Simulation summary

compound & space group & case & functional & remark & result \\
\hline
Ag$_{3}$Ga$_{2}$ & - & (0001)-oriented film, ~11 Å thick, outermost Ga replaced by Al & PBEsol & doubtful: the cells may differ in a second way, such as a distortion that only some of them made, so their differences needn't come from the stated change & work function Φ 4.48 eV \\
ordered Sn$_{0.5}$Ge$_{0.5}$ & #115 & Si replacing Sn (site 1 of 2), 1/16 substitution & MACE-MPA-0 (machine-learned potential) & - & substitution energy E$_{sub}$ 0.16 eV \\